Simulation summary

With LAK on r²SCAN geometries, we obtain for an In atom (bonded to 5 O at 2.03 to 2.20 Å) (the higher in coupling of 2 such) in amorphous phase of InGaZnO₄ (270 K/ps quench) (defect-free, quenched sample 3) (remark: such values missed their lab check, which had only other elements; a learned potential made the glass) a quadrupole coupling C_Q of ¹¹⁵In of 215 MHz. Calculations on an In atom (bonded to 6 O; to 5 O without the defect; 3.93 Å from the defect) at interstitial H (charge -1; as H on metal; nearest metals In at 1.9 Å, Ga at 2.0 Å, Ga at 2.1 Å, Ga at 2.8 Å and Zn at 3.4 Å) in In-Ga-Zn oxide (amorphous, 4:2:3 metal atomic ratio) with HSE06 on r²SCAN geometries (remark: such values missed their lab check, which had only other elements; a learned potential made the glass; usually not the lowest form at this charge) yield a quadrupole coupling C_Q of ¹¹⁵In of 255 MHz. With HSE06 on r²SCAN geometries, we obtain for an In atom (neighbours O at 2.06, 2.16 and 2.20 Å; H at 1.70 Å; nearest metal Zn at 3.02 Å; 1.7 Å from the defect) at an O vacancy holding two H (charge 0; as two H on metals; the missing O was bonded to 3 In and 1 Ga; nearest metals Ga at 1.8 Å, In at 2.3 Å, In at 2.7 Å, In at 2.7 Å and In at 3.4 Å) in amorphous In-Ga-Zn oxide (In:Ga:Zn = 3:1:1) (remark: such values missed their lab check, which had only other elements; a learned potential made the glass) a quadrupole coupling C_Q of ¹¹⁵In of -383 MHz and a field-gradient asymmetry η of 0.28.